DFT results

Crystal & Symmetry & Theory & Remark & Total magnetic moment per atom [μB/atom] \\
\hline
Zr$_{15}$NbO$_{32}$ & P1, triclinic & DFT (r2SCAN) & the magnetic order is undecided & 0.02 \\
Ca$_3$Si$_8$P$_{14}$ & P2$_1$/c, monoclinic & DFT (r2SCAN) & - & 0.00 \\
Na2ZnGeS4 & I-4 & r2SCAN+rVV10 & - & 0.00 \\
Li$_5$Ni$_2$Fe$_5$O$_{12}$ & C2, monoclinic & r2SCAN+U & - & 0.00 \\
Al$_{31}$NbO$_{48}$ & R3, rhombohedral & DFT (r2SCAN) & the magnetic order is undecided & 0.03 \\
YZrRu$_2$ & P4/mmm, tetragonal & DFT-PBEsol & - & 0.00 \\
PrIrCl & R$\bar{3}$m, rhombohedral & r2SCAN+rVV10 & 4f moments left out & 0.00 \\
Ca$_7$Ag(O$_2$)$_8$ & P1, triclinic & r2SCAN0 & the magnetic order is undecided & 0.04 \\